First-principles data

PBEsol ΔSCF on r2SCAN+rVV10 geometries run on clean (001)-oriented C54 TiSi2 surface, surface Si atom (bonded to 2 Si and 4 Ti, and to W of the adsorbate; 0.2 Å below the adsorbate-free surface's top heavy atom; one of 2 alike) beside intact adsorbed WF6, coverage 0.64 × 10¹⁴ cm⁻² (remark: its lab check passed, but had no case like this; the thin slab distorts; the surface is metastable, as it has a lower form; at best metastable, as a reacted form is lower) finished: Si 2p3/2 core-level binding energy relative to E_F (calibrated against one experimental peak) = 99.15 eV, Si 2p3/2 relative binding energy (substrate line set to zero) = 0.00 eV
PBEsol ΔSCF on r2SCAN+rVV10 geometries run on dried amorphous SiO2, with strained, exposed Si and 1.4 free OH per nm², surface Si atom (bonded to 4 O; 2.3 Å below the adsorbate-free surface's top heavy atom) beside intact adsorbed TaCl5, coverage 0.69 per nm² (remark: its lab check passed, but had no case like this; one small patch, and a learned potential made the glass; the surface is metastable, as it has a lower form; at best metastable, as a reacted form is lower; a bond of the surface opens) finished: Si 2p3/2 core-level binding energy (CLBE, from the surface's pre-adsorption vacuum level, aligned to one measured peak) = 109.24 eV, Si 2p3/2 relative binding energy (substrate line set to zero) = 0.67 eV
r2SCAN ΔSCF on r2SCAN+rVV10 geometries run on Si(100)-(2×1), with one NH2 and one H on each dimer, and every NH2 on the same side of the row, Si atom (bonded to H and 3 Cl, and to N of the surface) of intact adsorbed SiHCl3, coverage 0.85 per nm² (remark: its lab check passed, but had no case like this) finished: Si 2p3/2 core-level binding energy (CLBE, from the surface's pre-adsorption vacuum level, aligned to one measured peak) = 106.68 eV, Si 2p3/2 relative binding energy (substrate line set to zero) = 3.43 eV, Si 2p3/2 initial-state shift vs. the substrate line = 2.08 eV, core-hole screening contribution to the Si 2p3/2 BE shift relative to the substrate signal = 1.35 eV
r2SCAN ΔSCF on r2SCAN+rVV10 geometries run on clean NiSi(010) (Pnma setting, b the shortest axis), surface Si atom (bonded to 4 Ni and Si, and to Si of the adsorbate; 0.2 Å above the adsorbate-free surface's top heavy atom) beside intact adsorbed SiH2I2, coverage 0.89 × 10¹⁴ cm⁻² (remark: its lab check passed, but had no case like this; the thin slab distorts; the surface is metastable, as it has a lower form; partly dissociated, with a bond stretched by over 18%; at best metastable, as a reacted form is lower) finished: Si 2p3/2 core-level binding energy relative to E_F (calibrated against one experimental peak) = 99.25 eV, Si 2p3/2 relative binding energy (substrate line set to zero) = -0.32 eV, Si 2p3/2 initial-state shift vs. the substrate line = -0.33 eV, core-hole screening contribution to the Si 2p3/2 BE shift relative to the substrate signal = 0.01 eV
HSE06 ΔSCF on r2SCAN+rVV10 geometries run on bare Si0.5Ge0.5(100) in the p(2×2) buckled-dimer reconstruction, Si atom (in C3H9Si; bonded to 3 C, and to Ge of the surface) of reacted SiMe3Cl (split into C3H9Si (on Ge) and Cl (on Si)), coverage 0.82 × 10¹⁴ cm⁻² (remark: its lab check passed, but had no case like this; one random arrangement of the alloy; other products may be lower) finished: Si 2p3/2 core-level binding energy (CLBE, from the surface's pre-adsorption vacuum level, aligned to one measured peak) = 104.77 eV, Si 2p3/2 relative binding energy (substrate line set to zero) = 0.54 eV
HSE06 ΔSCF on r2SCAN+rVV10 geometries run on hydroxylated monoclinic ZrO2(-111), with 4.5 bridging OH per nm², Si atom (in C3H9Si; bonded to 3 C, and to O of the surface) of reacted SiMe3Cl (split into C3H9Si (on O) and Cl (on Zr)), coverage 0.75 per nm² (remark: its lab check passed, but had no case like this; other products may be lower) finished: Si 2p3/2 core-level binding energy (CLBE, from the surface's pre-adsorption vacuum level, aligned to one measured peak) = 106.05 eV
r2SCAN ΔSCF on r2SCAN+rVV10 geometries run on pristine AlN(10-10), Si atom (bonded to 2 H and 2 Cl) of intact adsorbed SiH2Cl2, coverage 1.08 × 10¹⁴ cm⁻² (remark: its lab check passed, but had no case like this; at best metastable, as a reacted form is lower; less sure, as electrons probably drifted into a level that the hole pulls down) finished: Si 2p3/2 core-level binding energy (CLBE, from the surface's pre-adsorption vacuum level, aligned to one measured peak) = 108.45 eV
PBEsol ΔSCF on r2SCAN+rVV10 geometries run on clean CoSi2(111) surface with Si–Co–Si trilayer termination, surface Si atom (bonded to 3 Co and 3 Si, and to Cl of the adsorbate; 0.1 Å below the adsorbate-free surface's top heavy atom) beside reacted SiMeCl3 (split into CH3Cl2Si (on Co and Si) and Cl (on Co and Si)), coverage 0.91 × 10¹⁴ cm⁻² (remark: its lab check passed, but had no case like this; other products may be lower) finished: Si 2p3/2 core-level binding energy relative to E_F (calibrated against one experimental peak) = 99.73 eV, Si 2p3/2 relative binding energy (substrate line set to zero) = 0.15 eV
HSE06 ΔSCF on r2SCAN+rVV10 geometries run on OH-terminated 4H-SiC(0001) (one OH per surface Si atom) (remark: an idealized termination) finished: E_B(Si 2p3/2) (interior site ~6 Å deep, E_vac = 0, calibrated to one experimental line) = 105.47 eV, E_B(C 1s) (interior site ~6 Å deep, E_vac = 0, calibrated to one experimental line) = 287.85 eV
r2SCAN ΔSCF on r2SCAN+rVV10 geometries run on amorphous Al2O3 with 7.2 OH per nm², Si atom (in CH3Cl2Si; bonded to C and 2 Cl, and to O of the surface) of reacted SiMeCl3 (split into CH3Cl2Si (on O) and Cl (with no bond to the surface)), coverage 0.90 per nm² (remark: its lab check passed, but had no case like this; one small patch, and a learned potential made the glass; the surface is metastable, as it has a lower form; other products may be lower) finished: Si 2p3/2 core-level binding energy (CLBE, from the surface's pre-adsorption vacuum level, aligned to one measured peak) = 107.62 eV
PBEsol ΔSCF on r2SCAN+rVV10 geometries run on pristine RuAl(110), Si atom (in CH3Si; bonded to C, and to 2 Ru and Al of the surface) of reacted SiMeCl3 (split into CH3Si (on Al and Ru) and 3 × Cl (on Al and Ru)), coverage 1.00 × 10¹⁴ cm⁻² (remark: its lab check passed, but had no case like this; other products may be lower) finished: Si 2p3/2 core-level binding energy relative to E_F (calibrated against one experimental peak) = 99.60 eV
RPBE ΔSCF on r2SCAN+rVV10 geometries run on clean (0001) surface of ruthenium, Si atom (in H3NSi3; bonded to H and N, and to 3 Ru of the surface) of reacted trisilylamine (split into H6NSi3 (on Ru) and 3 × H (on Ru)), coverage 0.99 × 10¹⁴ cm⁻² (remark: its lab check passed, but had no case like this; other products may be lower) finished: Si 2p3/2 core-level binding energy relative to E_F (calibrated against one experimental peak) = 100.02 eV
PBEsol ΔSCF on r2SCAN+rVV10 geometries run on bare, distorted (100) surface of cubic TaN, Si atom (in C3H9Si; bonded to 3 C, and to Ta of the surface) of reacted SiMe3(NHSiMe3) (split into C3H10NSi (on Ta) and C3H9Si (on Ta)), coverage 0.65 × 10¹⁴ cm⁻² (remark: its lab check passed, but had no case like this; the thin slab distorts; the surface is metastable, as it has a lower form; the slab is probably too thin, so it may be 0.4 eV off; other products may be lower) finished: Si 2p3/2 core-level binding energy relative to E_F (calibrated against one experimental peak) = 99.67 eV
PBEsol ΔSCF on r2SCAN+rVV10 geometries run on amorphous InGaZnO4 with 6.9 OH per nm², Si atom (in ClH2Si; bonded to 2 H and Cl, and to O of the surface) of reacted SiH2Cl2 (split into ClH2Si (on O) and Cl (on Ga)), coverage 0.86 per nm² (remark: its lab check passed, but had no case like this; one small patch, and a learned potential made the glass; the surface is metastable, as it has a lower form; other products may be lower) finished: Si 2p3/2 core-level binding energy (CLBE, from the surface's pre-adsorption vacuum level, aligned to one measured peak) = 106.62 eV
r2SCAN ΔSCF on r2SCAN+rVV10 geometries run on amorphous Si3N4 with 4.3 NH2 and 4.3 NH per nm², Si atom (bonded to 2 H and 2 Cl, and to N of the surface) of intact adsorbed SiH2Cl2, coverage 0.86 per nm² (remark: its lab check passed, but had no case like this; one small patch, and a learned potential made the glass; the surface is metastable, as it has a lower form) finished: Si 2p3/2 core-level binding energy (CLBE, from the surface's pre-adsorption vacuum level, aligned to one measured peak) = 105.91 eV, Si 2p3/2 relative binding energy (substrate line set to zero) = 0.68 eV, Si 2p3/2 initial-state shift vs. the substrate line = 0.46 eV, core-hole screening contribution to the Si 2p3/2 BE shift relative to the substrate signal = 0.22 eV